[HSE06] boron impurity on the Si site at an abrupt Si(110)/SiO2 interface, impurity sheet density 1.59×10¹⁴ cm⁻² (remark: a nearly equal site gives another shift; includes band bending; an idealized interface; this method failed its lab check): dopant-induced potential step at the SiO2/Si interface (positive when SiO2 bands rise relative to Si) = 0.32 eV
[dielectric-dependent PBE0] a-Zn0.8Zr0.2O1.2/gallium nitride interface (remark: a learned potential made the glass): computed band-gap energy of the gate insulator = 3.835 eV
[a dielectric-dependent hybrid with spin–orbit coupling] K0.5Na0.5Nb0.25Sb0.75O3/K0.5Na0.5TaO3 on K0.5Na0.5Nb0.25Sb0.75O3(001): hole barrier from the first layer into the second layer = -0.368 eV, computed band gap of the first layer = 3.968 eV, computed band gap of the second layer = 4.002 eV
[r2SCAN+rVV10] InGaP2(112) [zincblende (110)] on SiC2N4(110): work of separation = 0.11 J/m², minimum interfacial distance = 1.88 Å, interfacial dipole = -0.35 eV
[r2SCAN+rVV10] nickel disilicide (110) on lithium bromide (100) (remark: this method failed a lab check: work of separation): work of separation = 0.29 J/m²
[r2SCAN+rVV10 with HSE06 band edges] rutile-type tin dioxide (110)/platinum(001) interface: Schottky barrier height for electrons = 0.23 eV
[r2SCAN+rVV10] P-3m1 Sc2C(0001) on F-43m InP(110) (remark: this method failed a lab check: work of separation): work of separation = 2.48 J/m²
[r2SCAN+rVV10 with HSE06 band edges] platinum disulfide (0001)/platinum dioxide (010) heterojunction: hole barrier from the film into the substrate = 0.68 eV, electron barrier from the substrate into the film = -0.24 eV